Computed values

## tetragonal TmPd6Bi(113) slab (P4/mmm)
r²SCAN results
surface energy: 1.34 J m-2

## La2MgNi9 (R3m), (11-26) surface
r²SCAN results
surface energy: 1.60 J m-2

## monoclinic Pd4B(24-1) slab (C2/c)
RPBE results
surface energy: 1.15 J m-2

## tetragonal CaAl12(321) slab (I4/mmm)
r²SCAN results
surface energy: 0.91 J m-2

## triclinic NiZr4O3(PO4)(P2O7)3(001) slab (P1)
r²SCAN results
remark: may be polar
surface energy: 0.81 J m-2

## cubic Y12Ni6Tl(321) slab (Im-3)
r²SCAN results
surface energy: 1.20 J m-2

## W7Mo (R-3m), (01-11) surface
GGA-PBEsol results
surface energy: 3.87 J m-2

## tetragonal (XeF2)(IF5) (I4/m), (114) face
r2SCAN+rVV10 results
surface energy: 0.16 J m-2

## NiAs-type VP (P63/mmc), (10-12) surface
r2SCAN+rVV10 results
surface energy: 2.09 J m-2

## CoOs (Pmma), (100) surface
r²SCAN results
surface energy: 2.72 J m-2

## cubic Ga8BiSb7(311) slab (F-43m)
r2SCAN+rVV10 results
surface energy: 0.72 J m-2

## Mg5NbRh6 (P-3m1), (11-22) surface
r²SCAN results
surface energy: 2.00 J m-2

## fluorite-type RhH2(110) slab
r²SCAN results
surface energy: 0.98 J m-2

## monoclinic TmSb15Br48(10-1) slab (Cm)
r2SCAN+rVV10 results
surface energy: 0.18 J m-2

## orthorhombic Y2Zn3(013) slab (Immm)
r²SCAN results
surface energy: 1.14 J m-2

## tetragonal ZrTi2Ga5(001) slab (I4/mmm)
r²SCAN results
surface energy: 1.60 J m-2

## Na2GeS3 (P21/c), (100) surface
r2SCAN+rVV10 results
surface energy: 0.28 J m-2

## tetragonal YFe2B2(001) slab (I4/mmm)
r²SCAN results
surface energy: 2.10 J m-2

## triclinic Hg7In32IrSe24(001) slab (P1)
r2SCAN+rVV10 results
surface energy: 0.43 J m-2

## orthorhombic K3Au4(010) slab (Cmcm)
r²SCAN results
surface energy: 0.27 J m-2

## orthorhombic Nb3N(021) slab (Pnma)
DFT-LDA results
surface energy: 2.93 J m-2

## orthorhombic Zr4AlN2(023) slab (Cmcm)
r²SCAN results
surface energy: 1.89 J m-2

## orthorhombic UCrC2(110) slab (Pnma)
r²SCAN results
surface energy: 2.07 J m-2

## tetragonal Gd2Zn(110) slab (I4/mmm)
r²SCAN results
surface energy: 1.05 J m-2